r2SCAN+rVV10 run on orthorhombic Si2CN4(100) on top of hexagonal Ti(0001), which rearranged (remark: an idealized interface; this method failed its lab check) finished: clamped-ion inverse interface capacitance = -4.6 m²/F, EOT adder in the frozen-ion approximation = -1.6 angstrom
r2SCAN+rVV10 run on hexagonal MoTe2(0001) on top of cubic ZnAl2S4(111) finished: work of separation (WoS) = 0.65 J m⁻², minimum distance across the interface d_min = 2.87 angstrom, interface dipole Δ = -0.79 eV
r2SCAN+rVV10 with HSE06 band edges run on LiYF4(101) with a RuAl(110) overlayer finished: Schottky barrier to the conduction band = 4.02 eV
r2SCAN with HSE06 band edges run on Hf2Ga3/Si(111) interface (remark: this method failed its lab check) finished: Schottky barrier to the conduction band = 0.38 eV, Schottky barrier to the valence band = 0.74 eV
r2SCAN with HSE06 band edges run on interface between Tl3W and a-SiO2 (remark: a learned potential made the glass; doubtful) finished: Schottky barrier to the valence band = 5.433 eV
DFT-r2SCAN run on ZrAs on Si(111) finished: interfacial energy σ = 0.46 J m⁻²
r2SCAN+rVV10 run on cubic Fe3Si(110) on top of orthorhombic Sb2S3(100) finished: minimum distance across the interface d_min = 2.20 angstrom, interface dipole Δ = 0.29 eV
r2SCAN+rVV10 run on NbC(001) with a Cu(001) overlayer finished: interfacial cleavage energy = 2.36 J m⁻², adhesion work (no more than twice the surface energy of the metal) = 2.36 J m⁻², contact angle = 80 deg, interface spacing = 2.10 angstrom